When electrons in Ba3Ga2Ge4O14 in P321 is calculated with r2SCAN + spin-orbit coupling, the thermoelectric power (TEP) at 600 K with doping of 1e+18 per cubic centimetre is -458 uV/K, the thermoelectric power (TEP) at 600 K with doping of 1e+19 per cubic centimetre is -264 uV/K and the thermoelectric power (TEP) at 600 K with doping of 1e+20 per cubic centimetre is -101 uV/K.
When free carriers (electrons) in lithium uranium oxide Li6UO6 in R-3m, rhombohedral is calculated with r2SCAN + spin-orbit coupling (remark: The electrons are so heavy that they may hop rather than move in bands, which the calculation assumes), the thermoelectric power (TEP) at 600 K with doping of 1e+18 per cubic centimetre is -814 uV/K, the thermoelectric power (TEP) at 600 K with doping of 1e+19 per cubic centimetre is -615 uV/K, the thermoelectric power (TEP) at 600 K with doping of 1e+20 per cubic centimetre is -416 uV/K and the thermoelectric power (TEP) at 600 K with doping of 1e+21 per cubic centimetre is -212 uV/K.
When free carriers (electrons) in cubic Lu2Ge2O7 is calculated with HSE06 + spin-orbit coupling, the thermoelectric power (TEP) at 600 K with doping of 1e+18 per cubic centimetre is -439 uV/K, the thermoelectric power (TEP) at 600 K with doping of 1e+19 per cubic centimetre is -246 uV/K and the thermoelectric power (TEP) at 600 K with doping of 1e+20 per cubic centimetre is -89 uV/K.
We ran r2SCAN + spin-orbit coupling on holes in MgIn2Te4 in I-4 and found that its thermoelectric power (TEP) at 600 K with doping of 1e+18 per cubic centimetre is 601 uV/K, its thermoelectric power (TEP) at 600 K with doping of 1e+19 per cubic centimetre is 403 uV/K, its thermoelectric power (TEP) at 600 K with doping of 1e+20 per cubic centimetre is 215 uV/K and its thermoelectric power (TEP) at 600 K with doping of 1e+21 per cubic centimetre is 77 uV/K.
When hole-type charge carriers in Ba3(BO3)(PO4) in P63mc, hexagonal is calculated with HSE06 + spin-orbit coupling, the thermoelectric power (TEP) at 600 K with doping of 1e+18 per cubic centimetre is 688 uV/K, the thermoelectric power (TEP) at 600 K with doping of 1e+19 per cubic centimetre is 490 uV/K, the thermoelectric power (TEP) at 600 K with doping of 1e+20 per cubic centimetre is 292 uV/K and the thermoelectric power (TEP) at 600 K with doping of 1e+21 per cubic centimetre is 101 uV/K.
We ran HSE06 + spin-orbit coupling on free carriers (electrons) in scheelite-type AgReO4 and found that its thermoelectric power (TEP) at 600 K with doping of 1e+18 per cubic centimetre is -666 uV/K, its thermoelectric power (TEP) at 600 K with doping of 1e+19 per cubic centimetre is -468 uV/K, its thermoelectric power (TEP) at 600 K with doping of 1e+20 per cubic centimetre is -273 uV/K and its thermoelectric power (TEP) at 600 K with doping of 1e+21 per cubic centimetre is -99 uV/K.
When holes in InGa3Sb4 in P-43m is calculated with r2SCAN + spin-orbit coupling (remark: The undoped crystal's own electrons and holes change the coefficient by 10 μV/K or more up to 10¹⁹ per cm³ at 300 K, up to 10¹⁹ at 600 K and up to 10¹⁹ at 900 K, and the second set's often at heavier doping and lower temperature too. Those values, of which some even have their sign reversed, hang on the gap, and on giving electrons and holes the same relaxation time. r2SCAN can close a real gap), the thermoelectric power (TEP) at 600 K with doping of 1e+18 per cubic centimetre is -36 uV/K, the thermoelectric power (TEP) at 600 K with doping of 1e+19 per cubic centimetre is 187 uV/K and the thermoelectric power (TEP) at 600 K with doping of 1e+20 per cubic centimetre is 128 uV/K.
We ran HSE06 + spin-orbit coupling on free carriers (electrons) in ordered ZnGe0.5Si0.5As2 in I-42m, tetragonal and found that its thermoelectric power (TEP) at 600 K with doping of 1e+18 per cubic centimetre is -340 uV/K, its thermoelectric power (TEP) at 600 K with doping of 1e+19 per cubic centimetre is -234 uV/K and its thermoelectric power (TEP) at 600 K with doping of 1e+20 per cubic centimetre is -92 uV/K.
We ran r2SCAN + spin-orbit coupling on hole-type charge carriers in indium vanadium oxide In3VO7 in Cmcm, orthorhombic and found that its thermoelectric power (TEP) at 600 K with doping of 1e+18 per cubic centimetre is 784 uV/K, its thermoelectric power (TEP) at 600 K with doping of 1e+19 per cubic centimetre is 586 uV/K, its thermoelectric power (TEP) at 600 K with doping of 1e+20 per cubic centimetre is 389 uV/K and its thermoelectric power (TEP) at 600 K with doping of 1e+21 per cubic centimetre is 204 uV/K.
When hole-type charge carriers in sphalerite (ZnS) is calculated with HSE06 + spin-orbit coupling, the thermoelectric power (TEP) at 600 K with doping of 1e+18 per cubic centimetre is 678 uV/K, the thermoelectric power (TEP) at 600 K with doping of 1e+19 per cubic centimetre is 480 uV/K, the thermoelectric power (TEP) at 600 K with doping of 1e+20 per cubic centimetre is 286 uV/K and the thermoelectric power (TEP) at 600 K with doping of 1e+21 per cubic centimetre is 117 uV/K.
We ran r2SCAN + spin-orbit coupling on free carriers (electrons) in fluorite CdF2 and found that its thermoelectric power (TEP) at 600 K with doping of 1e+18 per cubic centimetre is -467 uV/K, its thermoelectric power (TEP) at 600 K with doping of 1e+19 per cubic centimetre is -273 uV/K and its thermoelectric power (TEP) at 600 K with doping of 1e+20 per cubic centimetre is -106 uV/K.
We ran r2SCAN + spin-orbit coupling on free carriers (electrons) in alpha-Li3BN2 and found that its thermoelectric power (TEP) at 600 K with doping of 1e+18 per cubic centimetre is -645 uV/K, its thermoelectric power (TEP) at 600 K with doping of 1e+19 per cubic centimetre is -447 uV/K, its thermoelectric power (TEP) at 600 K with doping of 1e+20 per cubic centimetre is -253 uV/K and its thermoelectric power (TEP) at 600 K with doping of 1e+21 per cubic centimetre is -93 uV/K.
We ran HSE06 + spin-orbit coupling on free carriers (electrons) in SbB3O6 in C2, monoclinic and found that its thermoelectric power (TEP) at 600 K with doping of 1e+18 per cubic centimetre is -577 uV/K, its thermoelectric power (TEP) at 600 K with doping of 1e+19 per cubic centimetre is -380 uV/K, its thermoelectric power (TEP) at 600 K with doping of 1e+20 per cubic centimetre is -192 uV/K and its thermoelectric power (TEP) at 600 K with doping of 1e+21 per cubic centimetre is -64 uV/K.
When electrons in PrP in Fm-3m is calculated with DFT-HSE06, the thermoelectric power (TEP) at 600 K with doping of 1e+18 per cubic centimetre is -6 uV/K, the thermoelectric power (TEP) at 600 K with doping of 1e+19 per cubic centimetre is -7 uV/K, the thermoelectric power (TEP) at 600 K with doping of 1e+20 per cubic centimetre is -13 uV/K and the thermoelectric power (TEP) at 600 K with doping of 1e+21 per cubic centimetre is -33 uV/K.
We ran r2SCAN + spin-orbit coupling on free carriers (electrons) in Ba(OCN)I in Pnma, orthorhombic and found that its thermoelectric power (TEP) at 600 K with doping of 1e+18 per cubic centimetre is -591 uV/K, its thermoelectric power (TEP) at 600 K with doping of 1e+19 per cubic centimetre is -394 uV/K, its thermoelectric power (TEP) at 600 K with doping of 1e+20 per cubic centimetre is -213 uV/K and its thermoelectric power (TEP) at 600 K with doping of 1e+21 per cubic centimetre is -100 uV/K.
When hole-type charge carriers in NbO2F in Ima2, orthorhombic is calculated with HSE06 + spin-orbit coupling, the thermoelectric power (TEP) at 600 K with doping of 1e+18 per cubic centimetre is 801 uV/K, the thermoelectric power (TEP) at 600 K with doping of 1e+19 per cubic centimetre is 603 uV/K, the thermoelectric power (TEP) at 600 K with doping of 1e+20 per cubic centimetre is 405 uV/K and the thermoelectric power (TEP) at 600 K with doping of 1e+21 per cubic centimetre is 209 uV/K.
We ran r2SCAN + spin-orbit coupling on free carriers (electrons) in InAsS4 in I-4, tetragonal and found that its thermoelectric power (TEP) at 600 K with doping of 1e+18 per cubic centimetre is -566 uV/K, its thermoelectric power (TEP) at 600 K with doping of 1e+19 per cubic centimetre is -369 uV/K, its thermoelectric power (TEP) at 600 K with doping of 1e+20 per cubic centimetre is -184 uV/K and its thermoelectric power (TEP) at 600 K with doping of 1e+21 per cubic centimetre is -69 uV/K.
We ran HSE06 + spin-orbit coupling on hole-type charge carriers in Sr6Cu(CN2)2N3 in P21/c, monoclinic (remark: The holes are so heavy that they may hop rather than move in bands, which the calculation assumes) and found that its thermoelectric power (TEP) at 600 K with doping of 1e+18 per cubic centimetre is 791 uV/K, its thermoelectric power (TEP) at 600 K with doping of 1e+19 per cubic centimetre is 592 uV/K, its thermoelectric power (TEP) at 600 K with doping of 1e+20 per cubic centimetre is 393 uV/K and its thermoelectric power (TEP) at 600 K with doping of 1e+21 per cubic centimetre is 189 uV/K.
We ran r2SCAN + spin-orbit coupling on hole-type charge carriers in thallium bismuth telluride TlBiTe2 in R-3m, rhombohedral (remark: The undoped crystal's own electrons and holes change the coefficient by 10 μV/K or more up to 10¹⁹ per cm³ at 300 K, up to 10¹⁹ at 600 K and up to 10²⁰ at 900 K, and the second set's often at heavier doping and lower temperature too. Those values, of which some even have their sign reversed, hang on the gap, and on giving electrons and holes the same relaxation time. r2SCAN usually makes a gap too narrow. HSE06 gives these bands a gap of 0.05 eV) and found that its thermoelectric power (TEP) at 600 K with doping of 1e+18 per cubic centimetre is 10 uV/K, its thermoelectric power (TEP) at 600 K with doping of 1e+19 per cubic centimetre is 91 uV/K, its thermoelectric power (TEP) at 600 K with doping of 1e+20 per cubic centimetre is 150 uV/K and its thermoelectric power (TEP) at 600 K with doping of 1e+21 per cubic centimetre is 80 uV/K.
We ran r2SCAN + spin-orbit coupling on free carriers (electrons) in SrS2O7 in P-1, triclinic and found that its thermoelectric power (TEP) at 600 K with doping of 1e+18 per cubic centimetre is -526 uV/K, its thermoelectric power (TEP) at 600 K with doping of 1e+19 per cubic centimetre is -330 uV/K and its thermoelectric power (TEP) at 600 K with doping of 1e+20 per cubic centimetre is -150 uV/K.
When hole-type charge carriers in palladium bromide PdBr2 in C2/c, monoclinic is calculated with r2SCAN + spin-orbit coupling (remark: The undoped crystal's own electrons and holes change the coefficient by 10 μV/K or more up to 10¹⁸ per cm³ at 600 K and up to 10¹⁹ at 900 K, and the second set's often at heavier doping and lower temperature too. Those values, of which some even have their sign reversed, hang on the gap, and on giving electrons and holes the same relaxation time. r2SCAN usually makes a gap too narrow. HSE06 gives these bands a gap of 1.84 eV), the thermoelectric power (TEP) at 600 K with doping of 1e+18 per cubic centimetre is 626 uV/K, the thermoelectric power (TEP) at 600 K with doping of 1e+19 per cubic centimetre is 513 uV/K, the thermoelectric power (TEP) at 600 K with doping of 1e+20 per cubic centimetre is 321 uV/K and the thermoelectric power (TEP) at 600 K with doping of 1e+21 per cubic centimetre is 154 uV/K.
When hole-type charge carriers in silver indium telluride AgInTe2 in I-42d, tetragonal is calculated with r2SCAN + spin-orbit coupling (remark: The undoped crystal's own electrons and holes change the coefficient by 10 μV/K or more up to 10¹⁸ per cm³ at 600 K and up to 10¹⁹ at 900 K, and the second set's often at heavier doping and lower temperature too. Those values, of which some even have their sign reversed, hang on the gap, and on giving electrons and holes the same relaxation time. r2SCAN usually makes a gap too narrow. HSE06 gives these bands a gap of 0.79 eV), the thermoelectric power (TEP) at 600 K with doping of 1e+18 per cubic centimetre is 438 uV/K, the thermoelectric power (TEP) at 600 K with doping of 1e+19 per cubic centimetre is 346 uV/K, the thermoelectric power (TEP) at 600 K with doping of 1e+20 per cubic centimetre is 172 uV/K and the thermoelectric power (TEP) at 600 K with doping of 1e+21 per cubic centimetre is 62 uV/K.
We ran HSE06 + spin-orbit coupling on holes in AgZn2GaO4 in I-42m and found that its thermoelectric power (TEP) at 600 K with doping of 1e+18 per cubic centimetre is 819 uV/K, its thermoelectric power (TEP) at 600 K with doping of 1e+19 per cubic centimetre is 621 uV/K, its thermoelectric power (TEP) at 600 K with doping of 1e+20 per cubic centimetre is 423 uV/K and its thermoelectric power (TEP) at 600 K with doping of 1e+21 per cubic centimetre is 228 uV/K.
When holes in AgBiCr2O8 in I-4 is calculated with HSE06 + spin-orbit coupling (remark: The holes are so heavy that they may hop rather than move in bands, which the calculation assumes), the thermoelectric power (TEP) at 600 K with doping of 1e+18 per cubic centimetre is 820 uV/K, the thermoelectric power (TEP) at 600 K with doping of 1e+19 per cubic centimetre is 622 uV/K, the thermoelectric power (TEP) at 600 K with doping of 1e+20 per cubic centimetre is 423 uV/K and the thermoelectric power (TEP) at 600 K with doping of 1e+21 per cubic centimetre is 226 uV/K.